crystal & symmetry & functional & net moment [μB/atom] \\
\hline
U2Ir2Tl intermetallic & No. 127 & r2SCAN & 0.78 \\